Computed values

Ru(OH)⁺ formation from gas-phase RuF(OH) (e⁻ + RuF(OH) → Ru(OH)⁺ + F + 2e⁻)
functional: ωB97M-V//ωB97X-D3(BJ)
remark: not checked against measurements
thermodynamic threshold energy at 0 K: 12.72 eV

β-Si3N4(0001) slab carrying 6.0 OH and 6.0 NH surface groups per nm², reaction N-H* + Hf(NO3)4 → N-Hf(NO3)3* + HNO3, 1.50 nm² surface unit cell
functional: r²SCAN+rVV10
remark: this method missed its lab check on barriers; other bonds change too; the slab has a lower form
ΔE‡ relative to the separated reactants: 0.48 eV

monoclinic HfO2 in P2_1/c, #14, hafnium–oxygen divacancy, charge -1, spin 1/2, on the O site with 3 Hf at a mean 2.08 Å, about C1 symmetry, nucleus: O with 2 Hf at 1.93 to 1.98 Å, 2.79 Å from the atom with the most spin
functional: DD-PBE0 on HSE06 geometries
remark: this charge is never the stable one
isotropic ¹⁷O HFCC: -9.85 MHz
axial component of the ¹⁷O hyperfine tensor, (A∥ − A_iso)/2: -5.95 MHz
oxygen-17 quadrupole coupling constant (QCC): 1.28 MHz
net spin within the atom's Voronoi cell: 0.033 electrons

amorphous Al2O3 surface with an OH density of 7.2 nm⁻², reaction O-H* + Mo(MeCp)(CO)2(NO) → O-Mo(CO)2(NO)* + MeCpH (Mo(MeCp)(CO)2(NO) = dicarbonyl(methylcyclopentadienyl)(nitrosyl)molybdenum) at a full inhibitor layer of acetylacetone (enol) (bound by Hacac + OH* → C5H7O2* + H2O; 3.6 per nm²), 1.11 nm² surface unit cell
functional: r²SCAN+rVV10
remark: a surface atom is drawn up, over an unknown barrier; an unconfirmed saddle; one patch of a glass that a learned potential made; the slab has a lower form
QTAIM charge of the reacting O atom at the transition state: -1.43 e
QTAIM charge of the reacting H atom at the transition state: 0.33 e
QTAIM charge of the reacting Mo atom at the transition state: 1.80 e
QTAIM charge of the reacting C atom at the transition state: -0.17 e

TaN in P-62m, #189, F at an interstitial site, lowest-energy site, F coordinated by 4 Ta and 6 N
functional: r2SCAN meta-GGA
remark: rough, from a coarse k-mesh
trace of the relaxation volume tensor: 6.1 Å3

GaN, interstitial N, charge 0, Cs symmetry, local vibrational mode: the highest of 4, mainly a stretch of N-N
functional: r2SCAN meta-GGA
ω_harm: 1258 1/cm
harmonic vibrational frequency with the defect's ¹⁴N replaced by ¹⁵N: 1238 1/cm
harmonic frequency with ¹⁵N substituted for ¹⁴N at an N site 1.35 Å from the defect N atom: 1237 1/cm

trigonal SrGe2, at the r2SCAN equilibrium geometry
functional: DFT (PBEsol)
Fermi velocity averaged over the Fermi surface: 5.73 ×10⁵ m/s

Al0.25Ga0.75N(0001)–Al2O3 interface structure, mean line of the regular Al atoms inside the Al0.25Ga0.75N in a stack
functional: HSE06 ΔSCF
remark: one small model of the interface; the glass has partly ordered
Al 2p CEBE relative to Ev of Al0.25Ga0.75N, calibrated using a single measured line: 71.44 eV